## CH$_3$O adsorbed on the Ru(10$\bar{1}$5) surface with 1.8 preadsorbed Cp ligands per nm², supercell area of 1.69 nm²
r2SCAN+rVV10//rev-vdW-DF2 results
remark: the same calculation in rev-vdW-DF2 missed its lab check on clean surfaces
formation energy relative to CH$_4$(g), H$_2$O(g) and H$_2$(g): 0.07 eV

## amorphous oxide of In and Ga in the atomic ratio 1:2, O atom (neighbours Ga at 1.80 Å (which has 4 O), Ga at 1.92 Å (4 O), In at 2.22 Å (6 O); 3.12 Å from the defect) at an O vacancy (charge 0; the missing O was bonded to 3 Ga; nearest metals Ga at 1.5 Å, Ga at 1.6 Å, Ga at 2.6 Å, In at 3.1 Å and Ga at 3.4 Å)
r2SCAN with a full core hole results
remark: such values missed their lab check; a learned potential made the glass
O K-edge absorption onset shift relative to the same atom without the defect: -0.43 eV
defect-induced shift of the same atom's O K-edge absorption centroid: 0.06 eV

## hydroxylated α-Al$_2$O$_3$(0001) surface with 15.3 bridging OH groups per nm², Al atom (bonded to 3 O, and to O of the surface) of intact adsorbed Al(OiPr)3, at a coverage of 0.73/nm²
r2SCAN ΔSCF on r2SCAN+rVV10 geometries results
remark: not checked against measurements
core-level Al 2p3/2 binding-energy shift (relative to Al bonded to 3 O in gaseous Al(OiPr)3): -1.62 eV
initial-state part of the Al 2p3/2 shift (relative to Al bonded to 3 O in gaseous Al(OiPr)3): -0.74 eV
final-state (screening) part of the Al 2p3/2 shift (relative to Al bonded to 3 O in gaseous Al(OiPr)3): -0.88 eV

## interstitial H in amorphous In-Ti oxide (In:Ti = 5:1), mean over sites
r2SCAN + transition-state theory results
remark: a learned potential made the glass; not checked against measurements; in r2SCAN it would probably ionise first at some sites
log10 of the jump rate in Hz at 100 °C, lowest-barrier H hop between metal neighbours, charge state -1: 3.9
log10 of the jump rate in Hz at 250 °C, lowest-barrier H hop between metal neighbours, charge state -1: 6.5
log10 of the jump rate in Hz at 400 °C, lowest-barrier H hop between metal neighbours, charge state -1: 8.0